First-principles data

r²SCAN+rVV10 predicts that N2 adsorbed on bare Ir(111) (coverage 0.98 per nm², intact) has a shortest bond length between an N atom of the adsorbate and an Ir atom of the surface of 1.92 Å and a largest change in N-N bond length on adsorption of 0.017 Å.

r2SCAN predicts that heavily gallium-doped Si₃Ge (P-4m2) with 4.17% silicon-site substitution (1.5×10²¹ cm⁻³) (ordered alloy, periodic array of neutral dopants, site beside 2 Si and 2 Ge, at the undoped r2SCAN lattice, a competing form, moved to the site beside 4 Si, site symmetry -42m) (remark: not checked against measurements) has an energy relative to the preferred form with site symmetry mm2 of 0.11 eV, a mean nearest-neighbour distance of gallium of 2.387 Å and an off-site displacement of the gallium atom of 0.00 Å.

r²SCAN+rVV10 gives monoclinic (P21/c) ZrO2 with La on 6.25% of the cation sites and F on 3.12% of the anion sites (stress-free, one quasi-random Zr30La2O62F2 cell) a density of 5.858 g/cc and an effective polar phonon frequency of 334 cm^-1.

r2SCAN gives Alᵢ in Al₃V (vanadium trialuminide) (I4/mmm, No. 139) (D0_22 structure) (remark: not checked against measurements; a lower path may exist; uses lower magnetic states in which it wasn't relaxed) a migration volume ΔVm along [001] of 5.2 Å3, a Vineyard prefactor of the jump rate, c-axis hop of 2.6 THz and a magnitude of the imaginary frequency at the saddle point along c of 3.2 THz.

transition-state theory on ωB97M-V//r²SCAN+rVV10 predicts that the reaction O-H* + HfI4 → O-HfI3* + HI (first ligand exchange) on low-cristobalite SiO₂(101) with 4.9 single silanol groups per square nanometre (surface supercell of 1.63 nm²) (remark: r2SCAN+rVV10 missed its lab check on barriers; a lower path may exist; the products lie above the transition state) has a log10 of the reaction rate per free site in s⁻¹ from the gas at 1 Torr and 400 °C of 4.1, a log10 of the surface reaction rate constant in s⁻¹, starting from the adsorbed state, at 100 °C of 7.0, a log10 of the surface reaction rate constant in s⁻¹, starting from the adsorbed state, at 200 °C of 8.0, a log10 of the surface reaction rate constant in s⁻¹, starting from the adsorbed state, at 300 °C of 8.7 and a log10 of the surface reaction rate constant in s⁻¹, starting from the adsorbed state, at 400 °C of 9.2.

CCSD(T)//ωB97X-D3(BJ) predicts that the gas-phase dissociation TeEtF → TeF + C2H5 (remark: not checked against measurements) has a BDE(0 K) of 2.24 eV.

RPBE gives Ge migration by the vacancy mechanism in W (Im-3m) (path: the lowest for long-range travel, on W's site, paired with a vacancy of W) (remark: the same calculation in PBEsol missed its lab check) a minimum eigenvalue of ΔPij = Pij(saddle) − ⟨Pij(ground state)⟩, averaged over orientations, P being the elastic dipole tensor (positive for expansion) of -4.8 eV, a ΔP2 (ΔP1 ≤ ΔP2 ≤ ΔP3), principal values of the saddle-point elastic dipole minus the orientation-averaged ground-state dipole, positive = expansive of 3.2 eV and a ΔP_max, largest principal elastic dipole of the transition state after subtracting the orientation-averaged ground-state dipole (positive for dilatation of the crystal) of 3.5 eV.

rev-vdW-DF2//r²SCAN+rVV10 predicts that the etch step (*Si)(*SiH)2SiH + HF(g) → (*Si)(*SiH)SiHF + *SiH2 (HF breaking the Si-Si chain bond) on (110) surface of silicon with every outermost atom terminated by a single hydrogen atom (in-plane cell area of 1.25 nm²) (remark: not checked against measurements) has a pre-reaction adsorption energy (negative = favorable) of -0.14 eV and a ΔE (separated reactants → product) of -0.14 eV.

ωB97M-V/SMD//B3LYP-D4 gives H₂PO₄⁻-promoted Si–O bond hydrolysis of the SiO₂ cluster model Si(OH)₂F-OSi(OH)₃ in water (plus 3 explicit H2O, etchant conc. 1 M, proceeding associatively) (remark: this method missed its lab check; the change with temperature is unreliable) a Gibbs energy of activation at 80 °C taken as the largest increase from the reactants or any preceding minimum of 61.9 kJ mol⁻¹, a log10 of the Eyring rate constant per bond (s⁻¹) at 80 °C and 1 M etchant of 3.7, a Gibbs energy of activation at 160 °C taken as the largest increase from the reactants or any preceding minimum of 77.2 kJ mol⁻¹ and a log10 of the Eyring rate constant per bond (s⁻¹) at 160 °C and 1 M etchant of 3.6.

r2SCAN gives a Si dangling bond with three Si back-bonds in the near-interface region of Si(001) covered by SiO₂ (0.7 Å into the Si from interface 2, total charge +1, reaction: Si-H + H in a bond of the channel → bare Si + H2) (remark: one path at one site in one model; the reactants have a lower arrangement; the same calculation in HSE06 missed its lab check) a forward activation energy of 0.64 eV and a total-energy change from initial to final state of 0.27 eV.

DD-r²SCAN gives a C(N)-B(Si) pair in β-silicon nitride (charge-state-specific ground-state geometry) (remark: not checked against measurements) a relaxation volume in charge state -1 with the Fermi level at the valence band maximum of -2.8 Å3 and a relaxation volume in charge state -1 with the Fermi level at the conduction band minimum of -5.0 Å3.

TASK on r²SCAN geometries predicts that Si (Fd-3m) with C on 1.56% of the Si sites (7.7×10²⁰ cm⁻³) (periodic array of neutral dopants, at the undoped r2SCAN lattice, no spin-orbit coupling) (remark: the same calculation in HSE06 missed its lab check) has a computed doping-induced band gap change between the host-like band edges of -0.008 eV.

transition-state theory on r²SCAN+rVV10 predicts that the reaction [C5H7O2]* + Ru(tmm)(CO)3 → [C5H7O2]Ru(tmm)(CO)2* + CO (Ru(tmm)(CO)3 = tricarbonyl(trimethylenemethane)ruthenium) at a full inhibitor layer of acetylacetone (enol) (bound by Hacac → C5H7O2* + ½ H2; 2.5 per nm²), less one molecule per cell, on clean Ru(0001) surface (1.57 nm² supercell, gas pressure 10 Pa) (remark: not checked against measurements; from a constrained structure, not a true saddle; other bonds change too; the top may be a constrained point on the way into the layer; with estimated vibrations) has a log10(net TOF / s⁻¹) at 150 °C, without competing reactions of -1.4, a log10(net TOF / s⁻¹) at 250 °C, without competing reactions of -1.3 and a log10(net TOF / s⁻¹) at 350 °C, without competing reactions of -1.2.

r²SCAN+rVV10 predicts that the short-circuited Ag/PbTiO₃/Ag heterostructure (tetragonal P4mm film, all layers (001)-oriented) (17 cation planes thick, ending in PbO, fcc Ag strained to fit the film, abrupt single-domain model, at the interface that the polarization points toward) (remark: not checked against measurements; the electrode is strained by up to 5.0%) has an interface distance d from the film's terminal cations to the electrode's first atomic layer of 2.70 Å, a buckling of the first electrode layer of 0.27 Å, a Bader charge per unit area of the electrode half nearer the interface of -0.86 e/nm², a Bader atomic charge averaged over the film's outermost O atoms of -1.19 e and a maximum height of the film's O atoms above its outermost cation plane of -0.27 Å.

BEEF-vdW on rescaled rev-vdW-DF2 geometries gives one Ag atom filling a single Co vacancy 0.9 Å beneath the Co/Si-terminated (100) facet of CoSi (Ag displaced from the lattice site after relaxation) (remark: the same calculation in rev-vdW-DF2 missed its lab check on pure metals) a segregation energy E_seg with respect to the same type of site at a depth of 4.3 Å (negative if this site is favoured) of -1.75 eV.

HISS gives an O vacancy with added H and F near the interface of amorphous Al2O3 on bixbyite In2O3(001) (0.1 angstroms inside the Al₂O₃ (amorphous) from interface 1) (remark: one site in one model; includes a wider rearrangement of the stack; not checked against measurements) a binding energy (positive if bound) relative to a free H atom and a free F atom (Fermi level at the CBM of bixbyite In2O3) of 7.83 eV.

HSE06 predicts that interstitial Rh in 4H-SiC (P63mc) (in its lowest form at each charge) (remark: not checked against measurements) has an algebraically smallest eigenvalue of Pij, the elastic dipole tensor, in the 0 charge state (positive if the crystal expands) of 20.6 eV, a median of the three elastic dipole tensor eigenvalues for the defect with charge 0 (positive when the crystal tends to expand) of 24.4 eV and a largest principal value of the elastic dipole tensor in charge state 0 (positive for lattice expansion) of 32.2 eV.

ωB97M-V//ωB97X-D3(BJ) gives the gas-phase dissociative ionization e⁻ + WO2I2 → WOI2⁺ + O + 2 e⁻ (remark: not checked against measurements) a thermochemical reaction threshold ΔE(0 K) of 15.15 eV.

r2SCAN gives an O atom (bonded to 2 Ga and 1 Zn; 3.00 Å from the defect) at an O vacancy (charge +2; the missing O was bonded to 2 Ga and 3 Zn; nearest metals Zn at 2.1 Å, Ga at 2.2 Å, Zn at 2.4 Å, Zn at 2.4 Å and Ga at 2.8 Å) in InGaZnO₄ (amorphous, low density, 5.53 g/cm³) (remark: such values missed their lab check; a learned potential made the glass; includes a lasting rearrangement of the glass) a ¹⁷O quadrupole coupling C_Q (eQV_zz/h) of 4.70 MHz and an asymmetry parameter η of the electric field gradient tensor of 0.56.

PBEsol ΔSCF on HSE06 geometries predicts that an N atom (bonded to 3 Si at 1.70 to 1.79 Å; 3.4 Å from the defect's centre; 3.7 Å into the amorphous Si3N4 from the interface) at a Si dangling bond (backed by two N and one O) (charge 0; spin moment 1 μB; 0.7 Å into the amorphous Si3N4 from the interface) in a stack of SiO₂/Si₃N₄ interface (remark: atoms' shifts narrowly missed their lab check; one small model of the interface) has an initial-state contribution to the N 1s core-level shift relative to the mean line position inside defect-free amorphous Si₃N₄ of 0.25 eV and a final-state contribution to the N 1s core-level shift relative to the mean line inside defect-free amorphous Si₃N₄ of 0.07 eV.

r²SCAN ΔSCF predicts that an In atom (neighbours O at 2.13, 2.18, 2.19 and 2.41 Å; H at 1.77 Å; nearest metal Zn at 3.23 Å; 1.77 Å from the defect) at an O vacancy holding one H (charge -1; as H on metal; the missing O was bonded to 2 In and 1 Ga; nearest metals In at 2.0 Å, In at 2.3 Å, Ga at 2.4 Å, Ga at 3.0 Å and Zn at 3.5 Å) in amorphous indium gallium zinc oxide with an atomic ratio of In:Ga:Zn = 3:1:2 (remark: not checked against measurements; a learned potential made the glass; metals trap two of the electrons, and in HSE06 such forms are almost never as stable as charge +1; without the cell's charged background, about 0.2 eV higher per unit of positive charge) has a ΔEB(In 3d) with respect to the pristine-film In average of 0.19 eV.

rev-vdW-DF2 predicts that the reaction Al(CH3)2* + CuI* → Al(CH3)2I* + Cu* on Cu(111) (remark: this method missed its lab check; the saddle is only one stage's, and another may be higher; DFT didn't follow the whole path) has an activation barrier with respect to the separately adsorbed reactants of 0.02 eV.

PBEsol + Boltzmann transport with a constant mean free path gives the iridium zinc boride Ir₂ZnB₂ (I4/mmm, No. 139) (r2SCAN-relaxed structure) (remark: the same calculation in r2SCAN missed its lab check; so anisotropic that a polycrystal's value can lie far from the mean) an apparent carrier concentration from the magnitude of the mean Hall coefficient at 295 K of 1.04 ×10²² cm⁻³ and a Hall mobility per nm of mean free path at 295 K of 1.76 cm2/V·s.

PBEsol with a finer k-mesh on r²SCAN+rVV10 geometries predicts that a shorted capacitor of tetragonal (P4mm) BaTiO3 (001) between Rh-ended RhAl(001) electrodes (17 cation planes thick, ending in TiO2, CsCl-type RhAl strained to fit the film, abrupt single-domain model) (remark: the same calculation in r2SCAN+rVV10 missed its lab check; the electrode is strained by up to 5.7%; carriers spilled into the film in r2SCAN+rVV10, so barriers and fields reflect a pinned band edge, not the interface; includes any change in the interface's bonding) has a change in electron Schottky barrier height on polarization reversal (P away from minus toward the electrode) of 0.41 eV.